First-principles data

reaction Ir(acac)3(g) + 3/2 Si2H6(g) → Ir(s) + 3 SiH3OC(CH3)(CHC(CH3)(O))(g), acac: acetylacetonate / ωB97M(2) with measured sublimation enthalpies (remark: the same calculation in ωB97M-V missed its lab check) / ΔHr at 298 K: -1.46 eV
two-atom system of uncharged As and I in free space, lowest-energy electronic solution found / scalar-relativistic r2SCAN / relative energy E_rel of the second-lowest vs. the lowest electronic configuration found at 0.3 Å: 0.05 eV / relative energy E_rel of the second-lowest vs. the lowest electronic configuration found at 0.35 Å: 0.59 eV / relative energy E_rel of the second-lowest vs. the lowest electronic configuration found at 0.4 Å: 0.56 eV / relative energy E_rel of the second-lowest vs. the lowest electronic configuration found at 0.45 Å: 0.37 eV / relative energy E_rel of the second-lowest vs. the lowest electronic configuration found at 0.5 Å: 0.70 eV / relative energy E_rel of the second-lowest vs. the lowest electronic configuration found at 0.6 Å: 0.20 eV